First-principles data

According to r2SCAN+SOC, Ca2IrAuIn4 [Pm] has an electronic DOS in a window of about ±0.4 eV centered on the Fermi energy of 0.420 states/eV per atom. At the rVV10 level, Cl replacing S (site 1 of 4) in SnMoS2Se2 [P1, #1] (sublattice concentration 1/12) shows an electronic DOS in a window of about ±0.4 eV centered on the Fermi energy of 0.412 states/eV per atom. At the r2SCAN level, a neutral missing Pd atom in Yb2Pd2In [P4/mbm, #127] (supercell of 40 atoms) (remark: doubtful: the average over energy may be far from the value at the Fermi level itself, and can even change the other way) shows an electronic DOS in a window of about ±0.4 eV centered on the Fermi energy of 5.121 states/eV per atom. At the r2SCAN+SOC level, a neutral Ca interstitial in Ca5NbN4F2 [Amm2] (36-atom cell) shows an electronic DOS in a window of about ±0.4 eV centered on the Fermi energy of 0.116 states/eV per atom. At the PBEsol level, Zr replacing Sc in CaScB4 [P6/mmm, #191] (sublattice concentration 1/4) shows an electronic DOS in a window of about ±0.4 eV centered on the Fermi energy of 0.259 states/eV per atom. According to HSE03, VNi7 [Amm2, #38] has an electronic DOS in a window of about ±0.4 eV centered on the Fermi energy of 0.954 states/eV per atom. At the r2SCAN level, a neutral missing Y atom (next to 3 S and 3 Se) in Y6Se2S3 [P-1, #2] (supercell of 33 atoms) shows an electronic DOS in a window of about ±0.4 eV centered on the Fermi energy of 0.571 states/eV per atom. According to r2SCAN+D3(BJ)+SOC, ordered Hf0.5Zr0.5NbN2 [C2/m, #12] has an electronic DOS in a window of about ±0.4 eV centered on the Fermi energy of 0.258 states/eV per atom. According to r2SCAN, a neutral missing Ge atom (site 5 of 5) in ordered Sn0.1Ge0.9 [I-4m2, #119] (supercell of 30 atoms) has an electronic DOS in a window of about ±0.4 eV centered on the Fermi energy of 0.185 states/eV per atom. According to r2SCAN, MnRhCoGe [F-43m, #216] has an electronic DOS in a window of about ±0.4 eV centered on the Fermi energy of 0.287 states/eV per atom, a spin polarisation near the Fermi level of 66.28 % and a highest spin magnetic moment among all atomic sites of 3.610 μ_B. At the LDA level, S replacing P in Rh4SiP [R-3m, #166] (sublattice concentration 1/4) shows an electronic DOS in a window of about ±0.4 eV centered on the Fermi energy of 0.522 states/eV per atom. At the PBEsol level, VPt4Ni3 [I4/mmm, #139] shows an electronic DOS in a window of about ±0.4 eV centered on the Fermi energy of 1.293 states/eV per atom, a spin polarisation near the Fermi level of -16.10 % and a highest spin magnetic moment among all atomic sites of 0.406 μ_B.